Computed values

| Formula | Case | Method | Remark | ¹¹⁵In nuclear quadrupole coupling constant (C_Q) [MHz] |
|---|---|---|---|---|
| amorphous mixed oxide of indium, gallium and zinc in the atomic proportions 3:1:1 | In atom (bonded to 5 O; 3.49 Å from the defect) at an O vacancy with one H 3.9 Å away (charge -1; as H on metal; the missing O was bonded to 2 In and 1 Zn; the metals nearest to the vacant site are Ga at 1.1 Å, Zn at 1.8 Å, Zn at 2.0 Å, In at 3.3 Å and Zn at 3.4 Å) | LAK on r²SCAN geometries | such values missed their lab check, which had only other elements; a learned potential made the glass; it may ionize in a larger cell; metals trap two of the electrons, and in HSE06 such forms are almost never as stable as charge +1 | 141 |